First-principles data

r2SCAN+rVV10 + harmonic transition-state theory on rescaled rev-vdW-DF2 geometries and vibrations gives outward diffusive transport of sulfur at the stepped (211)-oriented Ir surface (absorbed S (up to 2.15 Å deep) to adsorbed, each in its lowest-energy site, 1.4 atoms/nm²) (remark: not checked against measurements; a host atom moved far off its site; the saddle leads to a state with a displaced host atom) a log10 k (k in s⁻¹) at 200 °C of 10.9, a log10 k (k in s⁻¹) at 300 °C of 11.3 and a log10 k (k in s⁻¹) at 400 °C of 11.6.

DD-RSH-CAM gives interstitial Ag in c-BN (remark: a lower state may be missing; the guest may have taken a host atom's site; this method missed its lab check) a lowest stable charge state q of -3 e.

r2SCAN on r2SCAN+rVV10 geometries predicts that a Si atom (in SiH3; bonded to 3 H, and to O of the surface) of the adsorbed product of the step O-H* + SiH3(NiPr2) → O-SiH3* + HNiPr2 on hydroxylated m-ZrO2(-111) surface with terminal OH, bridging OH and H2O coverages of 2.3, 2.3 and 2.3 nm⁻² (surface concentration Γ = 0.75 nm⁻²) (remark: the product may have lower forms) has a net Bader charge of the silicon atom in the ground state of 2.79 e, a Bader charge on Si in the core-hole state, including the charge of the hole of 2.22 e and a gain in QTAIM electron population of the adsorbate due to the core hole (exaggerates the charge transfer) of 0.35.

B3LYP-D4/C-PCM gives the first transition state in the aqueous cleavage of the In-P bond of In(OH)2(H2O)-PH2 (a cluster model of InP) by OH⁻ (6 further explicit waters, etchant at 1 mol/L, hydrolysis; at this point: In-P breaks) a r(In–P_leaving) of 3.410 Å and a magnitude of the imaginary frequency ν‡ of 71 cm⁻¹.

LAK on r2SCAN geometries predicts that an O atom (bonded to 1 In and 2 Zn; to 2 In and 2 Zn without the defect; 2.80 Å from the defect) at an O vacancy holding one H (charge -1; as H on metal; the missing O was bonded to 3 In and 1 Zn; nearest metals Zn at 1.8 Å, In at 1.9 Å, Zn at 2.0 Å, In at 2.8 Å and In at 3.7 Å) in amorphous indium zinc oxide with an atomic In:Zn ratio of 1:3 (remark: such values missed their lab check; a learned potential made the glass; it may ionize in a larger cell; metals trap two of the electrons, and in HSE06 such forms are almost never as stable as charge +1; includes a lasting rearrangement of the glass) has an electric quadrupole coupling constant C_Q of the O-17 nucleus of 3.68 MHz.

r2SCAN+rVV10 predicts that polar orthorhombic (Pca21) ZrO2 with Ti on 12.5% of the cation sites ((001) film at -2% biaxial strain, one quasi-random Zr28Ti4O64 cell, uniform polarization reversal with oxygen crossing the cation planes, through Pbcm) (remark: this method missed its lab check; real films switch at far lower fields) has a forward-switching intrinsic E_c, from the steepest gradient of the energy–polarization path of 10.7 MV/cm and an ideal coercive field from the steepest point of the switching energy profile, backward of 10.5 MV/cm.

DLPNO-CCSD(T)/CBS//B3LYP-D4 plus ωB97M-V/SMD solvation with no outer waters and a literature proton hydration energy gives the aqueous-phase deprotonation [Hf(H3SiO4)(OH)(H2O)5]²⁺ → [Hf(H3SiO4)(OH)2(H2O)3]⁺ + H⁺ + H2O (ligand, in any protonation state: silicate) (remark: the same calculation in ωB97M-V/SMD missed its lab check; the method's mean absolute error on like measurements is 4.4 log units) a pK_a at 25 °C of -3.2.

r2SCAN + one-dimensional multiphonon theory with HSE06 coupling gives substitutional As on the O site in ZnO (μ_tot(q = +5) = 0 μB, μ_tot(q = +4) = 1 μB, q = +5 in a metastable atomic configuration) (remark: it has rearranged away from the named sites; one charge is never the lowest (negative U); the same atoms are lower as another defect; an unsure charge correction; one vibration describes it poorly; from an extrapolated curve; other routes probably dominate; such values missed their lab check badly, and real capture can be far faster) an electron capture cross-section σ_n at 300 K via direct multiphonon emission, defect charge q = +5 before capture of 3e-15 cm².

r2SCAN predicts that an O atom (of a hydroxyl; neighbours Zn at 2.09 Å (which has 5 O), In at 2.13 Å (5 O), In at 2.49 Å (5 O); H at 1.002 Å; 1.0 Å from the defect) at interstitial H (charge -1; as a hydroxyl; nearest metals Zn at 2.3 Å, Zn at 2.4 Å, In at 2.5 Å, Zn at 2.7 Å and Ga at 2.8 Å) in a-In–Ga–Zn–O with cation ratio In:Ga:Zn = 5:1:3 (remark: not checked against measurements; a learned potential made the glass; the structure isn't a minimum in HSE06; it may ionize in a larger cell; metals trap two of the electrons, and in HSE06 such forms are almost never as stable as charge +1; includes a lasting rearrangement of the glass; without the cell's charged background, about 0.2 eV higher per unit of positive charge; with the core hole its sign may differ) has an initial-state ΔBE(O 1s) vs. the O mean in the defect-free film of 0.88 eV and a change in the atom's initial-state O 1s binding energy on introducing the defect of 0.99 eV.

RPBE//r2SCAN+rVV10 gives the reaction Se (adatom) + Si (top layer) → Se (top layer) + Si (adatom) (an adatom's exchange into the top layer) on clean (2×1)-reconstructed Si0.5Ge0.5(001) under −2.0% epitaxial strain, matched to Si (2.36 nm² supercell) (remark: not checked against measurements; one random arrangement of the alloy) a reaction energy, E(products) − E(reactants) of 0.39 eV.

r2SCAN on r2SCAN+rVV10 geometries predicts that a Cu atom (in C5HCuF6O2; bonded to 2 O, and to O of the surface) of the adsorbed product of the step O-H* + Cu(hfac)2 → O-Cu(hfac)* + Hhfac on OH-terminated α-cristobalite SiO2(101) bearing 4.9 single Si–OH groups per square nanometer (surface concentration Γ = 0.61 nm⁻²) (remark: the product may have lower forms; less sure, as electrons probably drifted into a level that the hole pulls down) has a Bader charge on Cu in the core-hole state, including the charge of the hole of 1.43 e, a site-resolved Cu spin moment after core-hole creation of 0.02 μB and a gain in QTAIM electron population of the adsorbate due to the core hole (exaggerates the charge transfer) of 0.46.

r2SCAN molecular dynamics predicts that the recoil ejection of HfCl from the surface of monoclinic HfO2(-111), bare before 3.1 nm⁻² of HCl was added (one trajectory at 0 K in a 1.31 nm² cell, HfCl recoiling as a unit along the outward normal with 25.35 eV, with 5 Hf-O bonds to the surface and Hf 2.47 Å under the highest atom, departing fragment: kicked atoms with clinging ligands, less any broken away) has a Δz_frag at t = 98.8 fs of 3.51 Å, a Δz_frag at t = 119.8 fs of 4.01 Å, a Δz_frag at t = 143.8 fs of 4.52 Å, a Δz_frag at t = 173.8 fs of 5.02 Å, a Δz_frag at t = 205.3 fs of 5.51 Å and a Δz_frag at t = 238.3 fs of 6.01 Å.

rev-vdW-DF2 predicts that the reaction Co(CH3CH(CH2)NC(CH3)NCH(CH3)CH3)(iPr-amd)* → Co(iPr-amd)* + CH3CH(CH2)NC(CH3)NCH(CH3)CH3* on Co(0001) (iPr-amd: N,N'-diisopropylacetamidinate) (remark: this method missed its lab check; the barrier may be far too high, as the path may not begin at the reactant's lowest pose) has an activation energy from the adsorbed reactant of 0.60 eV.

r2SCAN+rVV10 gives the reaction Zn-O + H2O → Zn-OH + H-O of one molecule with one Zn-O bond in a-ZnSnO3 (for a single typical 1.99 Å bond, target Zn 4-fold coordinated by O, leaving O 4-fold by Zn at 90°, 109° and 113° to the bond) (remark: a learned potential made the glass; the search may have missed a lower form) a calculated E_g(Γ) of the product cell of 0.91 eV.

RPBE//rev-vdW-DF2 gives the reaction Ti(cyclo[CCHCHCHCH])(CH3)2(Cp)* → Ti(CH3)2(Cp)* + cyclo[CCHCHCHCH]* on Si-terminated C49-TiSi2(021) (axes a < c < b) (remark: this method puts whole depositions too far uphill) a reaction energy relative to isolated adsorbed species, without coadsorbate interactions of 0.44 eV.

HSE06 on r2SCAN geometries predicts that a Ga atom (bonded to 5 O at 1.82 to 1.99 Å) in a-In–Ga–Zn–O with cation ratio In:Ga:Zn = 1:4:1 (quenched sample no. 5, free of defects) (remark: such values missed their lab check; a learned potential made the glass; the sign means little, as η is near 1) has a NQCC C_Q for Ga-71 of -17.1 MHz.